Calculated properties

When the reaction Ru(PF3)5(g) + 15 CH3CH(CH3)OH(g) → Ru(s) + 15 CH3C(CH3)O(g) + 5 PH3(g) + 15 HF(g) is calculated with optB88-vdW//rev-vdW-DF2 (remark: this method missed its lab check, putting depositions too far uphill), the electronic energy of reaction is 20.38 eV, the Δ$_r$G at 200 °C, p$_i$ = 1 bar for every gas is 2.80 eV, the Δ$_r$G at 300 °C, p$_i$ = 1 bar for every gas is -0.29 eV and the Δ$_r$G at 400 °C, p$_i$ = 1 bar for every gas is -3.39 eV.
When a boron interstitial defect (B$_{i}$) in 4H-silicon carbide (spin state with total moment 0 μB for defect charge +3 and 1 μB for defect charge +2, metastable form of the defect at charge +2) is calculated with HISS, the total mass-weighted distortion ΔQ (+3/+2) is 2.67 amu^½ Å and the largest shift in atomic position between the relaxed +3 and +2 charge states is 0.68 Å.
We ran PBE0-D3(BJ)/SMD//B3LYP-D4 with no outer waters on [Zn(H$_2$O)$_6$]^2+ + C$_5$H$_5$N <=> [Zn(C$_5$H$_5$N)(H$_2$O)$_5$]^2+ + H$_2$O (aqueous) (ligand, in any protonation state: pyridine) (remark: the same calculation in ωB97M-V/SMD missed its lab check; the method's mean absolute error on like measurements is 8.8 log units) and found that its lg K for complex formation at 25 °C is 2.3.
We ran optB88-vdW//rev-vdW-DF2 on SiH$_3$OC(CH$_3$)(CHC(CH$_3$)(O)) on the Si-terminated IrSi(011) surface (b < a < c) (remark: the same calculation in rev-vdW-DF2 missed its lab check on binding energies; a lower, chelated state may have been missed) and found that its harmonic Gibbs free energy of adsorption at 10 Pa and 200 °C is -0.30 eV, its harmonic Gibbs free energy of adsorption at 10 Pa and 300 °C is 0.02 eV and its harmonic Gibbs free energy of adsorption at 10 Pa and 400 °C is 0.32 eV.
We ran LAK on r²SCAN geometries on a Zn atom (with a share of the trapped electrons; neighbours O at 1.89, 1.98 and 2.04 Å; nearest metal Ga at 2.38 Å; 3.44 Å from the defect) at an O vacancy holding one H (charge -1; as H on metal; the missing O was bonded to 1 In, 2 Ga and 1 Zn; nearest metals Zn at 1.8 Å, In at 2.2 Å, Ga at 2.4 Å, Ga at 3.1 Å and Zn at 3.4 Å) in In-Ga-Zn oxide (amorphous, 1:2:1 metal atomic ratio) (remark: such values missed their lab check; a learned potential made the glass; it may ionize in a larger cell; metals trap two of the electrons, and in HSE06 such forms are almost never as stable as charge +1) and found that its ⁶⁷Zn quadrupolar coupling constant C_Q is 19.0 MHz and its quadrupolar asymmetry parameter η$_Q$ is 0.49.
We ran HSE06 hybrid DFT on a substitutional nitrogen impurity (N_O) in amorphous In-Ga-Zn-O of composition In:Ga:Zn = 1:1:2 (O site originally coordinated by two Ga at 1.86 and 1.88 Å and one Zn at 1.99 Å) (remark: a learned potential made the glass; not checked against measurements, and a related check on crystals missed; a single hole may be bound too weakly; one site in one model) and found that its E$_c$ − ε(0/-) is 0.79 eV and its ε(0/-) − E$_v$ is 1.64 eV.
When an O atom (in C2F3O2; bonded to C; accepting an H bond from O) of reacted CF3COOH (split into C2F3O2 (on Al) and H (on O)) on bare α-Al2O3(0001) (coverage 0.73 per nm²) is calculated with HSE06 ΔSCF on r²SCAN+rVV10 geometries (remark: its lab check passed, but had no case like this; other products may be lower; less sure, as electrons probably drifted into a level that the hole pulls down), the BE(O 1s) relative to E$_{vac}$ of the surface prior to adsorption (single-line experimental calibration) is 537.39 eV and the O 1s binding energy shift relative to the substrate peak is 2.16 eV.
When Sc-doped rocksalt AlN with 66.7% of the cation sites substituted (unstressed, disorder represented by a single Sc$_{32}$Al$_{16}$N$_{48}$ quasirandom cell) is calculated with r²SCAN+rVV10, the V per cation is 20.74 Å3.
When antipolar Pbca-HfO$_2$ with 6.25% of the host cations replaced by ytterbium and 1.56% of the oxygen sites left vacant to compensate (unstressed, disorder represented by a single Hf$_{30}$Yb$_2$O$_{63}$ quasirandom cell) is calculated with DFT-LDA (remark: not checked against measurements; 4f levels left out), the computed energy band gap (counting any defect levels) is 3.47 eV.
When the gas-phase oxidative addition Rh(C2H4)Cp + SiH2Cl2 → Rh(SiH2Cl)(C2H4)CpCl is calculated with PW6B95-D3(BJ)//ωB97X-D3(BJ) (remark: the same calculation in ωB97M-V missed its lab check on transition metals' reaction enthalpies), the ΔH of reaction at 298 K is -125.9 kJ/mol.
We ran r²SCAN+rVV10 on C-for-N substitution at the (10-10) 180° domain wall of wurtzite-structure AlN (inversion domain boundary of zigzag IDB* type, charge state -1, wall area per defect 185 Å², wall advancing as a flat plane) (remark: not checked against measurements; uncorrected for its images' field, which can attract the wall) and found that its activation energy of the single wall step that crosses the defect, taken in the easier direction is 5.689 eV, its ΔE‡ of the domain-wall step through the defect, harder direction is 5.778 eV, its overall energy barrier for the domain wall to pass the defect, easier direction is 6.067 eV and its ΔE$_{barrier}$ for the DW to pass the defect, overall, harder direction is 6.089 eV.
We ran HSE06-D3(BJ)//r²SCAN+rVV10 on the reaction O-[C4H12NSi]* + Hf(NMe2)4 → O-Hf(NMe2)3* + [C4H12NSi]NMe2 (Hf(NMe2)4 = tetrakis(dimethylamido)hafnium) at a full inhibitor layer of bis(dimethylamino)dimethylsilane (bound by SiMe2(NMe2)2 + H* → SiC4H12N* + C2H7N; 1.7 per nm²), less one molecule per cell, on amorphous HfO$_2$ surface with an OH density of 6.7 nm⁻² (1.19 nm² of surface per supercell) (remark: not checked against measurements; from a constrained structure, not a true saddle; one patch of a glass that a learned potential made) and found that its ΔE‡ relative to the separated reactants is -0.32 eV and its activation barrier from the adsorbed state is 1.40 eV.